First-principles data

| compound | symmetry | case | method | remark | conduction-band effective mass [m0] |
|---|---|---|---|---|---|
| Li2RbSb | Fm-3m, #225 | - | AK13 | - | 0.52 |
| Al2BGa3P6 | P3m1, #156 | - | HISS | - | 0.24 |
| Mg2S4SeZn3 | Imm2, #44 | - | DFT-PBEsol | - | 0.18 |
| BiF4Na | P4/mmm, #123 | - | M11-L | - | 0.54 |
| Au2In2S3Se | Cm, #8 | - | DFT-PBEsol | - | 0.54 |
| InNa2O4Y | P2/m, #10 | - | DFT-PBEsol | - | 0.32 |
| CaHf3O8Sr | Cm, #8 | - | DFT (r2SCAN) | - | 1.10 |
| B2NP | P-4m2, #115 | +0.8% (001) biaxial strain | rev-vdW-DF2 | - | 0.29 |
| In2Ga3N5 | I-4m2 | - | DFT (r2SCAN) | - | 0.10 |
| O4SbY | I41/a, #88 | - | r²SCAN+D3(BJ) | - | 0.43 |
| AsB3O6 | C2, #5 | - | mTASK | - | 1.40 |
| Cl2HLa | R3m, #160 | - | TASK | - | 4.43 |
| CdS4Sb2 | C2/m, #12 | - | r²SCAN+D3(BJ) | - | 0.34 |
| Ca3F2Si | Cmcm, #63 | - | DFT-PBEsol | doubtful | 0.53 |
| AuK4P2Rb | R-3m, #166 | - | MS1 | - | 0.30 |
| BiGaTe3 | Cmc21, #36 | - | rVV10 | - | 0.27 |